DFT results

Crystal	Symmetry	Case	Method	Remark	Result
tetragonal Ag5BiF8	I-4m2	n-type carriers	r²SCAN + spin-orbit coupling	-	Seebeck coefficient at 300 K (doping 1e+18 per cm³) -590 μV/K; Seebeck coefficient at 300 K (doping 1e+19 per cm³) -392 μV/K; Seebeck coefficient at 300 K (doping 1e+20 per cm³) -197 μV/K; Seebeck coefficient at 300 K (doping 1e+21 per cm³) -49 μV/K
rhombohedral BaAl2Sb2O7	R32	n-type carriers	r²SCAN + spin-orbit coupling	-	Seebeck coefficient at 300 K (doping 1e+18 per cm³) -607 μV/K; Seebeck coefficient at 300 K (doping 1e+19 per cm³) -409 μV/K; Seebeck coefficient at 300 K (doping 1e+20 per cm³) -212 μV/K; Seebeck coefficient at 300 K (doping 1e+21 per cm³) -45 μV/K
double perovskite LiSr2ReO6	I4/m	positive charge carriers (holes)	r²SCAN + spin-orbit coupling	-	Seebeck coefficient at 300 K (doping 1e+18 per cm³) 779 μV/K; Seebeck coefficient at 300 K (doping 1e+19 per cm³) 580 μV/K; Seebeck coefficient at 300 K (doping 1e+20 per cm³) 382 μV/K; Seebeck coefficient at 300 K (doping 1e+21 per cm³) 188 μV/K
monoclinic As5Te7I	Cm	positive charge carriers (holes)	HSE06 + spin-orbit coupling	-	Seebeck coefficient at 300 K (doping 1e+18 per cm³) 557 μV/K; Seebeck coefficient at 300 K (doping 1e+19 per cm³) 361 μV/K; Seebeck coefficient at 300 K (doping 1e+20 per cm³) 176 μV/K; Seebeck coefficient at 300 K (doping 1e+21 per cm³) 23 μV/K
trigonal Ba3SrSi2O8	P-3m1	positive charge carriers (holes)	r²SCAN + spin-orbit coupling	-	Seebeck coefficient at 300 K (doping 1e+18 per cm³) 746 μV/K; Seebeck coefficient at 300 K (doping 1e+19 per cm³) 547 μV/K; Seebeck coefficient at 300 K (doping 1e+20 per cm³) 351 μV/K; Seebeck coefficient at 300 K (doping 1e+21 per cm³) 165 μV/K
monoclinic Ca3Al2As4	C2/c	positive charge carriers (holes)	r²SCAN + spin-orbit coupling	-	Seebeck coefficient at 300 K (doping 1e+18 per cm³) 371 μV/K; Seebeck coefficient at 300 K (doping 1e+19 per cm³) 186 μV/K; Seebeck coefficient at 300 K (doping 1e+20 per cm³) 61 μV/K
cubic LiMg2Ga	Fm-3m	n-type carriers	r²SCAN + spin-orbit coupling	The undoped crystal's own electrons and holes change the coefficient by 10 μV/K or more up to 10²¹ per cm³ at 300 K, up to 10²¹ at 600 K and up to 10²¹ at 900 K, and the second set's often at heavier doping and lower temperature too. Those values hang on the overlap, and on giving electrons and holes the same relaxation time. r2SCAN can close a real gap. HSE06 gives these bands no gap	Seebeck coefficient at 300 K (doping 1e+18 per cm³) -1 μV/K; Seebeck coefficient at 300 K (doping 1e+19 per cm³) -1 μV/K; Seebeck coefficient at 300 K (doping 1e+20 per cm³) -2 μV/K; Seebeck coefficient at 300 K (doping 1e+21 per cm³) -5 μV/K
CuGaI4	I-4	electrons	HSE06 + spin-orbit coupling	-	Seebeck coefficient at 300 K (doping 1e+18 per cm³) -496 μV/K; Seebeck coefficient at 300 K (doping 1e+19 per cm³) -305 μV/K; Seebeck coefficient at 300 K (doping 1e+20 per cm³) -158 μV/K; Seebeck coefficient at 300 K (doping 1e+21 per cm³) -62 μV/K
cubic Zn4Se3S	P-43m	positive charge carriers (holes)	HSE06 + spin-orbit coupling	-	Seebeck coefficient at 300 K (doping 1e+18 per cm³) 502 μV/K; Seebeck coefficient at 300 K (doping 1e+19 per cm³) 307 μV/K; Seebeck coefficient at 300 K (doping 1e+20 per cm³) 135 μV/K; Seebeck coefficient at 300 K (doping 1e+21 per cm³) 47 μV/K
SrHf(BO3)2	R-3	holes	r²SCAN + spin-orbit coupling	-	Seebeck coefficient at 300 K (doping 1e+18 per cm³) 686 μV/K; Seebeck coefficient at 300 K (doping 1e+19 per cm³) 488 μV/K; Seebeck coefficient at 300 K (doping 1e+20 per cm³) 294 μV/K; Seebeck coefficient at 300 K (doping 1e+21 per cm³) 126 μV/K
monoclinic BaAgBiSe3	P2_1/m	positive charge carriers (holes)	r²SCAN + spin-orbit coupling	The undoped crystal's own electrons and holes change the coefficient by 10 μV/K or more up to 10¹⁸ per cm³ at 600 K and up to 10¹⁹ at 900 K, and the second set's often at heavier doping and lower temperature too. Those values, of which some even have their sign reversed, hang on the gap, and on giving electrons and holes the same relaxation time. r2SCAN usually makes a gap too narrow. HSE06 gives these bands a gap of 1.00 eV	Seebeck coefficient at 300 K (doping 1e+18 per cm³) 601 μV/K; Seebeck coefficient at 300 K (doping 1e+19 per cm³) 403 μV/K; Seebeck coefficient at 300 K (doping 1e+20 per cm³) 206 μV/K; Seebeck coefficient at 300 K (doping 1e+21 per cm³) 20 μV/K
tetragonal MgCdZn2O4	I-42m	n-type carriers	HSE06 + spin-orbit coupling	-	Seebeck coefficient at 300 K (doping 1e+18 per cm³) -327 μV/K; Seebeck coefficient at 300 K (doping 1e+19 per cm³) -146 μV/K; Seebeck coefficient at 300 K (doping 1e+20 per cm³) -40 μV/K